Simulation summary

Task: estimate the r2SCAN+U result for MnCaF4 [I4/mcm].
Answer: volume 13 Å³/atom

Task: estimate the r2SCAN result for Sn3IrRh2Gd3 [P-62m].
Answer: volume 21 Å³/atom

Q: What does r2SCAN+rVV10 give for Zn9Sm [P6/mmm]?
A: The volume is 16 Å³/atom.

Task: estimate the r2SCAN+U result for KDy2NiO5 [Immm].
Answer: volume 13 Å³/atom

Task: estimate the r2SCAN result for Sr2Os2O7 [Fd-3m].
Answer: volume 13 Å³/atom

Task: estimate the r2SCAN result for Be2Ni3Sb2 [R-3m].
Answer: volume 15 Å³/atom

Q: What does r2SCAN give for NaGaOS [Pmc21]?
A: The volume is 18 Å³/atom.

Q: What does r2SCAN+rVV10 give for TlLiK2Cl6 [Fm-3m]?
A: The volume is 26 Å³/atom.